Relaxed structures from a DFT study of a Si dangling bond (backed by two N and one O) near the interface of Si4O5N2 on Si(001)

They can include metastable forms and reference structures, such as a clean host or a free molecule. Learned potentials proposed many of the starting structures, and made any amorphous part.

A reaction's end (ClH7N22O54Si154), relaxed in r2SCAN:
238
Lattice="11.5491 0 0 0 11.5491 0 -0.5436 -0.5228 28.8671" pbc="T T T"
O 10.905 7.312 0.134
O 0.391 11.336 0.311
O 3.302 11.307 0.339
Si 10.297 11.412 0.522
Si 2.2 3.544 0.64
Si 9.302 3.832 0.569
O 5.137 6.017 0.59
Si 4.555 7.526 0.659
Si 4.943 11.235 0.651
Si 5.195 3.279 0.818
Si 9.471 7.44 0.998
Si 2.259 7.58 1.033
Si 1.842 11.339 1.131
Si 9.56 1.784 1.822
O 5.547 8.06 1.838
Si 5.467 5.229 2.034
Si 1.787 5.509 2.019
Si 9.546 9.568 1.966
Si 5.484 1.456 2.135
Si 1.837 1.822 2.229
Si 9.381 5.508 2.224
Si 5.527 9.646 2.302
Si 1.813 9.415 2.395
Si 7.58 1.716 3.266
Si 11.355 1.856 3.414
Si 11.401 5.547 3.428
Si 7.389 5.6 3.41
Si 7.612 9.641 3.396
Si 3.644 5.549 3.503
Si 11.331 9.447 3.521
Si 3.695 1.719 3.63
Si 3.684 9.555 3.753
Si 7.495 3.646 4.732
Si 7.495 7.599 4.706
Si 7.58 -0.072 4.819
Si 11.352 7.488 4.813
Si 11.359 11.444 4.784
Si 3.696 3.679 4.915
Si 11.376 3.696 4.863
Si 3.692 7.499 4.877
Si 3.639 11.444 5.053
Si 9.404 7.524 6.137
Si 9.474 -0.109 6.192
Si 1.744 3.679 6.238
Si 5.642 3.669 6.214
Si 9.411 3.696 6.163
Si 1.73 7.526 6.188
Si 5.637 7.548 6.184
Si 5.656 11.423 6.222
Si 1.664 11.432 6.253
Si 9.416 5.624 7.541
Si 1.706 9.471 7.532
Si 5.615 9.477 7.548
Si 9.443 9.474 7.506
Si 1.721 1.777 7.612
Si 5.625 1.764 7.592
Si 9.452 1.79 7.57
Si 1.742 5.623 7.579
Si 5.646 5.621 7.552
Si 3.678 1.752 8.918
Si 7.535 1.758 8.942
Si 3.696 5.631 8.914
Si 7.532 5.628 8.948
Si 11.352 5.629 8.925
Si 3.646 9.494 8.866
Si 7.537 9.488 8.905
Si 11.355 9.483 8.9
Si 11.362 1.778 8.957
Si 3.659 7.597 10.249
Si -0.175 -0.163 10.308
Si 3.658 -0.169 10.279
Si 7.524 -0.162 10.315
Si -0.176 3.695 10.293
Si 3.683 3.676 10.257
Si 7.521 3.681 10.274
Si -0.174 7.586 10.268
Si 7.532 7.582 10.275
Si 9.436 3.646 11.615
Si 1.77 3.66 11.633
Si 5.596 3.687 11.624
Si 9.463 7.607 11.624
Si 5.583 7.665 11.601
Si 1.763 -0.17 11.683
Si 5.564 -0.16 11.655
Si 9.456 -0.155 11.678
Si 1.747 7.562 11.65
Si 9.481 5.616 12.838
Si 5.537 5.701 12.837
Si 5.563 1.759 13.008
Si 1.757 5.59 12.957
Si 1.746 1.757 13.056
Si 9.444 1.762 13.05
Si 1.802 9.465 13.076
Si 5.615 9.527 13.104
Si 9.449 9.495 13.07
Si 7.514 5.782 14.033
Si -0.211 5.442 14.244
Si 3.698 5.679 14.3
Si -0.185 1.712 14.438
Si 7.48 1.728 14.373
Si 3.677 1.813 14.429
Si -0.154 9.423 14.397
Si 3.713 9.461 14.521
Si 7.556 9.63 14.507
Si 7.33 3.864 15.273
Si -0.125 7.366 15.525
Si 7.523 7.556 15.581
Si 3.624 3.812 15.732
Si -0.187 -0.233 15.809
Si 3.737 -0.1 15.81
Si -0.256 3.619 15.831
Si 3.734 7.476 15.868
Si 7.625 -0.009 16.048
Si 9.072 3.868 16.73
Si 5.632 4.447 16.797
Si 9.479 7.094 16.762
Si 5.779 6.801 16.945
Si 1.685 6.882 16.926
Si 1.747 0.178 17.016
H 1.728 1.676 17.016
Si 1.721 4.368 17.055
Si 5.587 -0.04 17.298
N 9.269 5.438 17.398
Si 9.68 -0.028 17.48
O 8.315 2.76 17.756
O 1.367 7.858 18.22
O 5.377 10.114 18.204
O 6.06 3.956 18.344
N 5.659 1.352 18.406
N 9.752 7.643 18.404
O 10.241 1.126 18.541
O 2.036 3.671 18.516
O 6.274 6.976 18.506
O 9.46 10.246 18.463
Si 6.917 2.596 18.589
Si 9.677 6.016 18.933
Si 1.848 -0.04 19.352
O 11.114 5.466 19.435
Si 9.377 8.943 19.418
Si 4.433 9.947 19.542
N 3.565 -0.097 19.59
O 3.415 8.678 19.55
Si 1.805 8.396 19.674
Si 4.548 1.326 19.771
N 1.054 1.5 19.943
Si 7.125 7.058 19.886
Si 10.88 1.332 20.039
Si 1.949 3.047 20.019
N 7.795 8.655 20.018
N 1.186 10.007 20.048
O 7.443 2.296 20.084
N 8.473 5.918 20.122
N 3.501 2.515 20.576
O 1.343 7.135 20.672
O 7.586 -0.322 20.805
Si 0.436 5.731 20.781
O 10.37 9.037 20.753
O 5.412 9.708 20.809
O 10.612 0.007 20.919
O 10.17 2.511 20.917
O 1.346 4.356 20.876
H 6.133 6.831 20.937
Si 7.015 9.735 21.073
Si 7.064 1.166 21.207
Si -0.101 10.201 21.18
N 5.392 1.138 21.301
Si 9.014 5.651 21.727
N 10.753 5.888 22.018
H 2.961 0.466 22.084
Si 3.919 1.57 22.073
O 8.636 4.16 22.237
Si 9.235 2.666 22.258
O 7.987 1.646 22.446
O 8.089 6.684 22.567
O 7.312 9.264 22.609
O 0.542 10.371 22.671
H 0.303 2.995 23.178
Si 7.221 7.812 23.326
Cl 1.578 2.868 23.379
O 5.63 7.434 23.376
O 10.149 2.419 23.575
O 4.131 1.926 23.655
H 1.595 5.484 23.684
Si 10.941 6.26 23.702
O 10.669 7.853 23.965
Si 1.002 10.873 24.171
H 7.066 4.388 24.311
O 2.501 -0.074 24.382
N 0.856 5.666 24.353
O 3.208 8.056 24.366
O 9.681 5.571 24.477
O -0.008 0.485 24.665
Si 4.701 7.5 24.702
Si 3.613 0.994 24.923
N 7.822 7.741 24.931
Si 10.452 1.628 24.97
N 0.871 9.447 25.117
N 7.12 4.938 25.157
Si 8.384 6.082 25.317
Si 10.874 8.761 25.3
O 4.606 6 25.356
O 4.897 0.183 25.471
O 9.777 9.923 25.471
O 9.154 0.92 25.618
Si 2.194 8.493 25.586
N 5.367 8.598 25.844
O 10.966 2.762 25.984
Si 1.357 5.594 26.008
O 3.067 1.944 26.118
Si 7.048 8.813 26.054
N 7.261 10.531 26.054
Si 5.74 5.128 26.157
Si 8.877 11.011 26.273
O 2.471 4.47 26.383
O 1.897 7.086 26.351
O 10.882 7.844 26.627
O 2.963 9.428 26.648
Si 5.929 -0.108 26.694
N 5.104 3.663 26.787
N 8.852 6.127 26.947
Si 3.405 3.285 26.996
N -0.001 5.239 27.003
Si 4.44 9.101 27.189
O 6.483 1.284 27.313
Si -0.393 3.599 27.347
O 6.281 6.022 27.411
Si 10.442 6.488 27.405
O 7.453 8.36 27.567
Si 6.081 2.746 27.926
N 5.109 10.514 27.923
O 9.211 11.025 27.862
Si 7.615 6.771 27.955
O 0.732 2.809 28.182
O 4.337 7.883 28.226
O 9.908 3.594 28.342
O 7.444 3.434 28.464
H 1.18 7.317 28.557
N 3.193 2.982 28.716

A reaction's end (ClH7N22O54Si154), relaxed in r2SCAN:
238
Lattice="11.5491 0 0 0 11.5491 0 -0.5436 -0.5228 28.8671" pbc="T T T"
O 10.945 7.281 0.159
O 0.418 11.323 0.309
O 3.327 11.294 0.335
Si 10.325 11.397 0.505
Si 2.212 3.528 0.628
Si 9.322 3.822 0.569
O 5.157 5.991 0.596
Si 4.581 7.502 0.667
Si 4.966 11.211 0.656
Si 5.203 3.253 0.818
Si 9.502 7.422 1.005
Si 2.282 7.565 1.016
Si 1.867 11.326 1.129
Si 9.578 1.77 1.811
O 5.56 8.035 1.857
Si 5.477 5.202 2.04
Si 1.801 5.497 2.008
Si 9.563 9.558 1.958
Si 5.496 1.435 2.14
Si 1.852 1.81 2.224
Si 9.393 5.493 2.23
Si 5.539 9.625 2.31
Si 1.828 9.398 2.384
Si 7.595 1.707 3.261
Si 11.367 1.845 3.408
Si 11.416 5.538 3.425
Si 7.398 5.586 3.412
Si 7.627 9.631 3.393
Si 3.65 5.538 3.502
Si 11.345 9.439 3.513
Si 3.704 1.709 3.63
Si 3.69 9.542 3.752
Si 7.501 3.635 4.733
Si 7.501 7.591 4.704
Si 7.586 -0.08 4.815
Si 11.358 7.481 4.808
Si 11.367 11.435 4.779
Si 3.698 3.67 4.916
Si 11.384 3.687 4.858
Si 3.695 7.488 4.878
Si 3.639 11.433 5.051
Si 9.409 7.52 6.133
Si 1.746 3.673 6.238
Si 5.644 3.664 6.212
Si 9.417 3.691 6.16
Si 1.731 7.521 6.188
Si 5.639 7.543 6.182
Si 5.657 11.418 6.217
Si 9.479 11.435 6.188
Si 1.665 11.427 6.254
Si 9.416 5.621 7.538
Si 1.701 9.466 7.533
Si 5.611 9.474 7.546
Si 9.44 9.471 7.503
Si 1.717 1.773 7.613
Si 5.62 1.76 7.589
Si 9.451 1.786 7.567
Si 1.738 5.62 7.579
Si 5.644 5.618 7.551
Si 3.673 1.753 8.918
Si 7.53 1.759 8.937
Si 3.691 5.632 8.913
Si 7.529 5.628 8.945
Si 11.346 5.63 8.927
Si 3.641 9.495 8.867
Si 7.532 9.489 8.9
Si 11.348 9.484 8.901
Si 11.357 1.779 8.958
Si -0.188 -0.161 10.309
Si 3.646 -0.166 10.279
Si 7.513 -0.159 10.311
Si -0.188 3.697 10.294
Si 3.672 3.679 10.257
Si 7.511 3.682 10.27
Si -0.187 7.589 10.271
Si 3.65 7.597 10.25
Si 7.522 7.585 10.271
Si 9.421 3.65 11.616
Si 1.757 3.667 11.634
Si 5.586 3.694 11.621
Si 9.447 7.615 11.626
Si 5.575 7.669 11.6
Si 1.749 -0.163 11.683
Si 5.553 -0.152 11.652
Si 9.439 -0.147 11.678
Si 1.734 7.569 11.651
Si 9.456 5.622 12.837
Si 5.524 5.706 12.838
Si 5.548 1.769 13.005
Si 1.735 5.599 12.96
Si 1.724 1.765 13.057
Si 9.422 1.768 13.055
Si 1.788 9.473 13.076
Si 5.6 9.535 13.1
Si 9.428 9.506 13.071
Si 7.494 5.783 14.044
Si -0.242 5.452 14.242
Si 3.68 5.698 14.296
Si -0.208 1.722 14.442
Si 7.456 1.74 14.38
Si 3.659 1.83 14.422
Si -0.173 9.436 14.392
Si 3.701 9.476 14.519
Si 7.532 9.644 14.511
Si 7.294 3.87 15.294
Si -0.161 7.381 15.516
Si 7.493 7.567 15.581
Si 3.586 3.831 15.723
Si -0.204 -0.226 15.811
Si 3.732 -0.08 15.803
Si 11.243 3.632 15.832
Si 3.712 7.495 15.869
Si 7.593 0.006 16.06
Si 9.023 3.88 16.766
Si 5.583 4.466 16.802
Si 9.447 7.115 16.765
Si 1.652 6.911 16.91
Si 1.744 0.197 17
H 1.72 1.694 16.996
Si 1.671 4.403 17.024
Si 5.754 6.819 16.955
Si 5.554 -0.012 17.328
N 9.238 5.46 17.406
Si 9.65 -0.016 17.47
O 8.257 2.797 17.819
O 1.328 7.888 18.202
O 5.303 10.152 18.23
O 5.982 3.973 18.353
N 9.712 7.675 18.406
O 10.201 1.151 18.516
N 5.616 1.352 18.468
O 1.971 3.722 18.49
O 6.262 7.002 18.512
O 9.42 10.276 18.473
Si 6.849 2.628 18.636
Si 9.651 6.046 18.937
Si 1.807 -0.009 19.333
O 11.095 5.508 19.427
Si 9.344 8.974 19.426
O 3.367 8.707 19.537
Si 4.382 9.971 19.579
N 3.507 -0.071 19.702
Si 1.757 8.433 19.657
Si 4.495 1.343 19.83
N 1.014 1.538 19.872
Si 7.108 7.091 19.898
Si 10.842 1.364 20.012
Si 1.882 3.1 19.987
N 7.762 8.7 20.034
N 1.128 10.043 20.02
N 8.454 5.947 20.13
O 7.324 2.37 20.155
N 3.48 2.618 20.507
O 1.304 7.185 20.663
Si 0.417 5.775 20.776
O 10.333 9.071 20.765
O 5.375 9.715 20.827
O 7.46 -0.254 20.857
O 10.582 0.045 20.904
O 10.114 2.535 20.877
O 1.333 4.41 20.863
H 6.114 6.859 20.946
Si 6.974 9.768 21.099
Si -0.136 10.239 21.177
Si 6.976 1.239 21.291
N 5.275 1.264 21.404
Si 9.012 5.663 21.73
N 10.745 5.893 22.012
Si 3.896 2.039 22.137
H 2.928 9.885 22.08
O 8.636 4.176 22.245
Si 9.248 2.682 22.269
H 3.299 9.33 22.401
O 7.963 1.696 22.484
O 8.106 6.717 22.557
O 7.292 9.286 22.628
O 0.51 10.416 22.668
Cl 1.826 2.266 22.763
Si 7.241 7.825 23.335
O 5.66 7.41 23.387
O 10.193 2.396 23.541
O 4.323 1.915 23.711
Si 10.983 6.164 23.704
H 1.201 4.648 23.758
O 10.834 7.747 24.063
Si 1.054 10.897 24.154
O 2.594 -0.094 24.302
H 7.123 4.349 24.35
N 0.881 5.451 24.289
O 9.67 5.536 24.445
O 3.268 8.056 24.361
O 0.103 0.534 24.698
Si 4.743 7.48 24.719
Si 3.682 0.97 24.916
Si 10.513 1.649 24.939
N 7.863 7.74 24.931
N 0.929 9.476 25.106
N 7.145 4.935 25.173
Si 8.415 6.076 25.318
Si 10.951 8.752 25.337
O 4.634 5.991 25.388
O 9.83 9.907 25.431
O 4.931 0.138 25.499
O 9.228 0.905 25.592
Si 2.231 8.485 25.552
Si 1.373 5.525 25.947
N 5.412 8.584 25.854
O 10.991 2.797 25.961
O 3.089 1.914 26.095
Si 7.093 8.805 26.062
N 7.313 10.521 26.056
Si 5.771 5.112 26.177
O 1.833 7.053 26.209
Si 8.938 11 26.245
O 2.497 4.43 26.362
Si 5.975 -0.136 26.712
O 10.921 7.906 26.712
O 2.99 9.356 26.672
N 5.13 3.639 26.791
N 8.906 6.141 26.941
Si 3.43 3.251 26.985
N 0.037 5.242 27.007
Si 4.481 9.068 27.2
O 6.514 1.262 27.33
Si -0.38 3.606 27.341
O 6.329 5.998 27.43
Si 10.496 6.503 27.421
O 7.488 8.35 27.576
O 9.267 11.009 27.837
Si 6.102 2.725 27.936
N 5.145 10.483 27.935
Si 7.662 6.761 27.957
O 0.738 2.799 28.175
O 4.389 7.844 28.232
O 9.919 3.594 28.334
O 7.457 3.422 28.475
H 1.236 7.297 28.523
N 3.207 2.954 28.705

A reaction's end (ClH7N22O54Si154), relaxed in HSE06:
238
Lattice="11.5491 0 0 0 11.5491 0 -0.5436 -0.5228 28.8671" pbc="T T T"
O 10.907 7.302 0.131
O 0.386 11.338 0.336
O 3.298 11.303 0.357
Si 10.296 11.412 0.54
Si 2.2 3.55 0.649
Si 9.302 3.821 0.574
O 5.138 6.024 0.611
Si 4.556 7.53 0.683
Si 4.937 11.233 0.657
Si 5.179 3.285 0.824
Si 9.477 7.437 0.994
Si 2.261 7.576 1.06
Si 1.84 11.339 1.147
Si 9.564 1.783 1.84
O 5.546 8.063 1.86
Si 5.462 5.231 2.047
Si 1.794 5.505 2.041
Si 9.551 9.563 1.976
Si 5.478 1.459 2.138
Si 1.842 1.825 2.239
Si 9.385 5.506 2.224
Si 5.526 9.649 2.315
Si 1.812 9.416 2.411
Si 7.578 1.715 3.271
Si 11.36 1.857 3.425
Si 11.401 5.545 3.437
Si 7.393 5.596 3.416
Si 7.615 9.64 3.402
Si 3.646 5.551 3.52
Si 11.33 9.446 3.534
Si 3.698 1.72 3.64
Si 3.684 9.557 3.764
Si 7.496 3.644 4.738
Si 7.498 7.598 4.71
Si 7.581 -0.072 4.823
Si 11.352 7.486 4.821
Si 11.361 11.445 4.79
Si 3.7 3.679 4.926
Si 11.378 3.697 4.873
Si 3.694 7.502 4.887
Si 3.641 11.446 5.063
Si 9.404 7.523 6.141
Si 9.475 -0.108 6.196
Si 1.746 3.679 6.244
Si 5.646 3.668 6.221
Si 9.411 3.695 6.168
Si 1.731 7.526 6.194
Si 5.641 7.548 6.189
Si 5.659 11.423 6.226
Si 1.664 11.432 6.259
Si 9.418 5.623 7.544
Si 1.707 9.471 7.535
Si 9.445 9.475 7.507
Si 1.722 1.777 7.616
Si 5.628 1.763 7.596
Si 9.453 1.789 7.574
Si 1.744 5.623 7.584
Si 5.649 5.622 7.556
Si 5.618 9.477 7.551
Si 3.68 1.751 8.919
Si 7.538 1.757 8.945
Si 3.698 5.632 8.916
Si 7.534 5.628 8.95
Si 11.353 5.629 8.926
Si 3.648 9.495 8.866
Si 7.54 9.489 8.906
Si 11.356 9.485 8.9
Si 11.363 1.778 8.959
Si 3.66 7.598 10.248
Si -0.174 -0.163 10.308
Si 3.66 -0.169 10.279
Si 7.527 -0.163 10.317
Si -0.174 3.696 10.292
Si 3.685 3.676 10.255
Si 7.524 3.681 10.272
Si -0.173 7.587 10.267
Si 7.535 7.584 10.275
Si 9.438 3.647 11.612
Si 1.773 3.661 11.63
Si 5.599 3.685 11.619
Si 1.748 7.564 11.647
Si 9.465 7.61 11.622
Si 5.585 7.667 11.598
Si 1.764 -0.169 11.682
Si 5.566 -0.16 11.653
Si 9.458 -0.154 11.678
Si 9.486 5.618 12.832
Si 5.539 5.699 12.826
Si 5.566 1.759 13.004
Si 9.446 1.764 13.046
Si 1.76 5.592 12.952
Si 1.748 1.759 13.051
Si 1.803 9.464 13.074
Si 5.617 9.526 13.101
Si 9.45 9.496 13.069
Si 7.515 5.782 14.019
Si -0.208 5.446 14.237
Si 3.703 5.678 14.289
Si -0.183 1.717 14.431
Si 7.482 1.728 14.366
Si 3.679 1.813 14.422
Si -0.153 9.424 14.394
Si 3.715 9.459 14.516
Si 7.556 9.632 14.503
Si 7.334 3.867 15.262
Si -0.123 7.366 15.522
Si 7.526 7.55 15.567
Si 3.626 3.814 15.72
Si -0.187 -0.227 15.799
Si 3.734 -0.098 15.801
Si -0.256 3.626 15.82
Si 3.743 7.47 15.855
Si 7.622 -0.006 16.042
Si 9.071 3.872 16.724
Si 5.634 4.449 16.78
Si 9.478 7.086 16.754
Si 5.787 6.799 16.936
Si 1.696 6.878 16.911
Si 1.747 0.196 17.002
H 1.727 1.694 16.983
Si 1.723 4.369 17.04
Si 5.578 -0.032 17.293
N 9.273 5.437 17.399
Si 9.678 -0.025 17.47
O 8.306 2.759 17.737
O 1.395 7.848 18.21
O 5.37 10.126 18.198
O 6.054 3.952 18.323
N 5.65 1.358 18.395
N 9.737 7.648 18.39
O 9.457 10.246 18.442
O 10.238 1.122 18.537
O 2.03 3.679 18.503
O 6.289 6.981 18.493
Si 6.911 2.595 18.573
Si 9.673 6.027 18.931
Si 1.848 -0.031 19.338
O 11.108 5.485 19.439
Si 9.377 8.951 19.405
Si 4.433 9.96 19.537
N 3.563 -0.087 19.58
O 3.422 8.687 19.551
Si 1.816 8.398 19.663
Si 4.543 1.336 19.761
N 1.052 1.508 19.926
Si 7.131 7.073 19.877
Si 10.882 1.328 20.031
Si 1.945 3.056 20.004
N 7.798 8.67 20.014
N 1.194 10.011 20.029
O 7.436 2.293 20.066
N 8.475 5.935 20.124
N 3.494 2.52 20.564
O 1.348 7.143 20.664
O 10.381 9.043 20.728
O 7.581 -0.314 20.825
Si 0.437 5.745 20.777
O 5.413 9.723 20.799
O 10.629 0.004 20.909
O 10.167 2.493 20.919
O 1.34 4.364 20.86
H 6.132 6.851 20.925
Si 7.013 9.741 21.073
Si 7.055 1.177 21.2
Si -0.088 10.198 21.165
N 5.384 1.154 21.287
Si 9.018 5.662 21.726
N 10.757 5.908 22.018
H 2.953 0.47 22.071
Si 3.909 1.576 22.061
O 8.66 4.165 22.225
Si 9.235 2.665 22.257
O 7.971 1.67 22.437
O 8.079 6.68 22.568
O 7.299 9.255 22.603
O 0.555 10.36 22.657
H 0.311 2.961 23.165
Si 7.209 7.808 23.324
Cl 1.586 2.878 23.364
O 5.62 7.433 23.381
O 4.132 1.92 23.644
O 10.141 2.404 23.577
H 1.585 5.484 23.686
Si 10.937 6.266 23.705
O 10.669 7.854 23.98
Si 1.005 10.865 24.16
H 7.068 4.382 24.323
O 2.497 -0.068 24.374
N 0.848 5.663 24.354
O 3.208 8.045 24.378
O 9.671 5.579 24.467
O -0.014 0.472 24.645
Si 4.702 7.496 24.713
Si 3.613 0.995 24.915
N 7.808 7.742 24.929
Si 10.451 1.612 24.969
N 0.875 9.444 25.113
N 7.122 4.939 25.163
Si 8.38 6.089 25.312
Si 10.88 8.758 25.314
O 4.617 5.999 25.366
O 4.89 0.178 25.47
O 9.776 9.909 25.506
O 9.161 0.902 25.627
Si 2.192 8.482 25.591
N 5.361 8.596 25.856
O 10.974 2.736 25.99
Si 1.35 5.585 26.007
O 3.079 1.951 26.108
Si 7.041 8.812 26.058
N 7.257 10.53 26.068
Si 5.748 5.128 26.167
Si 8.875 11.003 26.295
O 2.466 4.466 26.381
O 1.89 7.075 26.351
O 10.901 7.836 26.633
Si 5.916 -0.112 26.697
O 2.957 9.409 26.658
N 5.105 3.667 26.797
N 8.856 6.138 26.938
Si 3.406 3.288 26.995
N -0.009 5.224 26.998
Si 4.435 9.095 27.201
O 6.457 1.281 27.318
Si -0.402 3.586 27.347
O 6.293 6.015 27.422
Si 10.446 6.482 27.403
O 7.451 8.357 27.567
Si 6.069 2.741 27.936
N 5.097 10.512 27.928
O 9.205 11.025 27.883
Si 7.624 6.773 27.951
O 0.715 2.817 28.207
O 9.885 3.577 28.323
O 4.334 7.89 28.252
O 7.43 3.408 28.495
H 1.189 7.296 28.578
N 3.185 2.989 28.714

A reaction's end (ClH7N22O54Si154), relaxed in HSE06:
238
Lattice="11.5491 0 0 0 11.5491 0 -0.5436 -0.5228 28.8671" pbc="T T T"
O 10.946 7.271 0.157
O 0.412 11.327 0.335
O 3.32 11.29 0.355
Si 10.321 11.398 0.527
Si 2.212 3.535 0.639
Si 9.322 3.812 0.574
O 5.156 5.999 0.617
Si 4.58 7.507 0.692
Si 4.957 11.21 0.663
Si 5.187 3.261 0.824
Si 9.507 7.421 1.002
Si 2.282 7.563 1.043
Si 1.863 11.327 1.146
Si 9.581 1.77 1.831
O 5.558 8.039 1.88
Si 1.807 5.495 2.031
Si 9.567 9.553 1.97
Si 5.49 1.439 2.143
Si 5.471 5.205 2.054
Si 1.856 1.814 2.235
Si 9.395 5.492 2.23
Si 5.537 9.629 2.324
Si 1.825 9.4 2.401
Si 7.592 1.707 3.267
Si 11.371 1.847 3.42
Si 11.415 5.537 3.434
Si 7.401 5.583 3.418
Si 7.629 9.63 3.4
Si 3.652 5.541 3.519
Si 11.344 9.439 3.528
Si 3.707 1.711 3.64
Si 3.689 9.545 3.765
Si 7.503 3.634 4.739
Si 7.503 7.59 4.708
Si 7.587 -0.079 4.819
Si 11.358 7.479 4.817
Si 11.368 11.437 4.787
Si 3.702 3.671 4.927
Si 11.384 3.689 4.869
Si 3.696 7.492 4.888
Si 3.641 11.437 5.062
Si 9.408 7.519 6.138
Si 9.479 -0.112 6.192
Si 1.748 3.674 6.245
Si 5.648 3.664 6.22
Si 9.417 3.691 6.166
Si 1.732 7.522 6.195
Si 5.643 7.544 6.188
Si 5.66 11.419 6.222
Si 1.665 11.428 6.26
Si 9.417 5.621 7.541
Si 1.703 9.468 7.536
Si 5.614 9.475 7.549
Si 9.442 9.472 7.504
Si 1.718 1.774 7.617
Si 5.623 1.76 7.593
Si 9.452 1.786 7.571
Si 1.74 5.621 7.584
Si 5.646 5.619 7.555
Si 3.675 1.753 8.918
Si 7.532 1.759 8.94
Si 3.694 5.634 8.915
Si 7.531 5.63 8.947
Si 11.347 5.631 8.928
Si 3.643 9.496 8.867
Si 7.535 9.491 8.902
Si 11.349 9.486 8.901
Si 11.358 1.78 8.96
Si 3.651 7.6 10.249
Si -0.186 -0.16 10.309
Si 3.648 -0.166 10.279
Si 7.516 -0.159 10.312
Si -0.185 3.698 10.293
Si 3.674 3.679 10.255
Si 7.514 3.683 10.268
Si -0.185 7.591 10.269
Si 7.525 7.587 10.271
Si 1.76 3.669 11.63
Si 5.589 3.693 11.616
Si 9.424 3.651 11.612
Si 1.736 7.571 11.648
Si 9.45 7.619 11.623
Si 5.576 7.672 11.597
Si 1.751 -0.161 11.682
Si 5.555 -0.152 11.651
Si 9.442 -0.146 11.677
Si 9.461 5.625 12.829
Si 5.525 5.706 12.827
Si 5.551 1.77 13
Si 9.425 1.771 13.049
Si 1.738 5.602 12.954
Si 1.727 1.769 13.051
Si 1.789 9.474 13.074
Si 5.603 9.535 13.098
Si 9.43 9.508 13.069
Si 7.496 5.785 14.028
Si -0.238 5.456 14.234
Si 3.685 5.696 14.285
Si -0.205 1.728 14.434
Si 7.46 1.741 14.372
Si 3.661 1.832 14.415
Si -0.171 9.438 14.389
Si 3.703 9.474 14.513
Si 7.534 9.646 14.507
Si 7.299 3.875 15.28
Si -0.157 7.382 15.513
Si 7.497 7.562 15.566
Si 3.589 3.833 15.712
Si -0.203 -0.218 15.8
Si 3.73 -0.078 15.792
Si 11.245 3.639 15.82
Si 3.721 7.488 15.855
Si 7.593 0.01 16.051
Si 9.024 3.885 16.756
Si 5.588 4.467 16.784
Si 9.446 7.107 16.755
Si 5.763 6.817 16.945
Si 1.663 6.906 16.895
Si 1.743 0.215 16.986
H 1.721 1.713 16.964
Si 1.674 4.403 17.012
Si 5.549 -0.005 17.317
N 9.243 5.459 17.405
Si 9.651 -0.01 17.46
O 8.251 2.794 17.794
O 1.353 7.877 18.191
O 5.3 10.164 18.219
O 5.981 3.968 18.331
N 9.698 7.678 18.39
O 9.422 10.275 18.45
O 10.199 1.148 18.515
N 5.611 1.358 18.451
O 1.963 3.727 18.48
O 6.276 7.008 18.499
Si 6.848 2.626 18.616
Si 9.647 6.056 18.934
Si 1.81 -0.001 19.319
O 11.089 5.527 19.43
Si 9.346 8.981 19.411
O 3.376 8.716 19.528
Si 1.77 8.434 19.643
Si 4.384 9.984 19.567
N 3.508 -0.061 19.685
Si 4.494 1.353 19.814
N 1.015 1.542 19.861
Si 7.114 7.106 19.887
Si 10.845 1.359 20.008
Si 1.879 3.106 19.977
N 7.767 8.715 20.027
N 1.141 10.045 20.001
O 7.326 2.363 20.132
N 8.456 5.964 20.13
N 3.478 2.622 20.492
O 1.311 7.191 20.651
O 10.346 9.074 20.737
O 1.327 4.418 20.848
Si 0.417 5.788 20.771
O 5.377 9.728 20.812
O 7.457 -0.248 20.871
O 10.6 0.038 20.894
O 10.116 2.516 20.886
H 6.114 6.879 20.933
Si 6.972 9.773 21.096
Si -0.12 10.233 21.16
Si 6.971 1.248 21.277
N 5.272 1.28 21.383
Si 9.015 5.675 21.728
N 10.749 5.913 22.012
Si 3.894 2.044 22.12
H 2.939 9.856 22.09
O 8.656 4.182 22.229
Si 9.245 2.682 22.269
H 3.312 9.293 22.398
O 7.945 1.718 22.473
O 8.094 6.714 22.557
O 7.278 9.278 22.62
Cl 1.845 2.288 22.744
O 0.524 10.402 22.653
Si 7.228 7.822 23.333
O 5.65 7.409 23.393
O 10.165 2.389 23.555
O 4.323 1.898 23.691
Si 10.977 6.173 23.707
H 1.198 4.66 23.752
O 10.829 7.75 24.079
Si 1.052 10.89 24.142
O 2.583 -0.083 24.294
N 0.869 5.451 24.292
H 7.124 4.346 24.363
O 9.659 5.547 24.435
O 3.267 8.047 24.372
O 0.087 0.521 24.669
Si 4.743 7.477 24.73
Si 3.682 0.971 24.905
Si 10.507 1.635 24.943
N 7.847 7.742 24.929
N 0.93 9.474 25.104
N 7.147 4.937 25.18
Si 8.41 6.085 25.313
O 4.644 5.99 25.399
Si 10.954 8.751 25.352
O 4.92 0.131 25.498
O 9.826 9.894 25.469
O 9.233 0.889 25.611
Si 2.227 8.475 25.557
Si 1.364 5.518 25.947
N 5.404 8.582 25.866
O 11.002 2.769 25.97
O 3.103 1.925 26.082
Si 7.084 8.805 26.066
N 7.306 10.52 26.071
Si 5.779 5.112 26.188
O 1.826 7.044 26.209
Si 8.933 10.992 26.272
O 2.491 4.428 26.36
Si 5.959 -0.14 26.716
O 10.938 7.899 26.721
O 2.982 9.337 26.683
N 5.13 3.645 26.802
N 8.91 6.154 26.933
Si 3.43 3.256 26.984
N 0.028 5.229 27.003
Si 4.473 9.062 27.213
O 6.484 1.259 27.334
Si -0.389 3.594 27.342
O 6.34 5.992 27.442
Si 10.498 6.498 27.42
O 7.484 8.347 27.576
Si 6.088 2.72 27.947
N 5.131 10.481 27.941
O 9.256 11.006 27.863
Si 7.67 6.764 27.953
O 0.72 2.809 28.203
O 9.895 3.578 28.315
O 4.384 7.853 28.259
O 7.443 3.395 28.506
H 1.24 7.277 28.547
N 3.198 2.961 28.703
